DFT results

gaseous Te(NH2)2, name: diamidotellurium
functional: ωB97M-V without VV10//ωB97X-D3(BJ)
remark: not checked against measurements
mean static electronic polarisability: 8.93 Å³